Simulation summary

## Si(OEt)4 adsorbed on bare CoSi2(111), ending in a Si-Co-Si trilayer, coverage 0.91 per nm², intact
r2SCAN+rVV10 results
length of the shortest adsorbate-to-surface Si-Co bond: 2.33 Å
length of the shortest adsorbate-to-surface O-Si bond: 1.80 Å
largest Si-O bond length change, adsorbed minus free molecule: 0.246 Å
largest C-O bond length change, adsorbed minus free molecule: 0.046 Å
largest Δd(C-C) on adsorption: -0.010 Å

## SiH2I adsorbed on CoSi(100) exposing both Co and Si atoms
rev-vdW-DF2 results
d(Si_ads–Co_surf), shortest: 2.24 Å
minimum Si-Si bond length between adsorbate and surface: 2.62 Å
d(H_ads–Co_surf), shortest: 1.59 Å
d(I_ads–Co_surf), shortest: 2.63 Å
d(I_ads–Si_surf), shortest: 3.09 Å
maximum Si–H bond distance in the adsorbate: 1.74 Å

## SiH2Cl2 adsorbed on the bare (0001) facet of Co, coverage 1.19 per nm², reacted: split into SiCl2 (on Co) and 2 × H (on Co), 2 Si-H bonds opened
rev-vdW-DF2 results
length of the shortest adsorbate-to-surface Si-Co bond: 2.20 Å